DFT results

r2SCAN run on orthorhombic NiPd2Sb2 in Ibam finished: 11 component of the elastic stiffness tensor in Voigt notation = 153 GPa, 12 component of the elastic stiffness tensor in Voigt notation = 85.9 GPa, 13 component of the elastic stiffness tensor in Voigt notation = 85.0 GPa, 22 component of the elastic stiffness tensor in Voigt notation = 195 GPa, 23 component of the elastic stiffness tensor in Voigt notation = 74.9 GPa, 33 component of the elastic stiffness tensor in Voigt notation = 206 GPa
r2SCAN+rVV10 run on monoclinic K2AuAsS4 in P21/m finished: 46 component of the elastic stiffness tensor in Voigt notation = 1.0 GPa